Calculated properties

| Compound | Symmetry | measured | Functional | Calculated energy band gap [eV] |
|---|---|---|---|---|
| Al<sub>2</sub>Mg<sub>3</sub>O<sub>12</sub>Si<sub>3</sub> | Ia-3d | band gap 8.7 eV (pyrope, 300 K, normal-incidence specular reflectance) | B3LYP | 7.37 |
| B<sub>2</sub>O<sub>10</sub>Pb<sub>4</sub>S | P2<sub>1</sub>/c | band gap 4.03 eV (monoclinic) | PBE0 | 4.94 |